a shorted capacitor of tetragonal (P4mm) BaTiO3 (001) between SrO-ended SrMoO3(001) electrodes, 17 cation planes thick, ending in TiO2, cubic perovskite SrMoO3 strained to fit the film, abrupt single-domain model, at the interface that the polarization points away from by r2SCAN+rVV10 (remark: not checked against measurements) → Ti(film)–Sr(electrode) contacts per unit interface area 25.4 per nm², shortest contact distance between film Ti and electrode Sr atoms 3.37 Å, average Ti–Sr contact length (Ti in the film, Sr in the electrode) 3.37 Å, Ba(film)–Sr(electrode) contacts per unit interface area 6.4 per nm², shortest contact distance between film Ba and electrode Sr atoms 3.87 Å, average Ba–Sr contact length (Ba in the film, Sr in the electrode) 3.87 Å